Calculated properties

- ordered InSe0.5S0.5 (space group #164), P3m1 chemical order, 0% hetero-pairs: MACE-MPA-0+D3(BJ) (machine-learned potential) energy relative to the P-6m2 ordering with 33% unlike pairs 1.920 meV per atom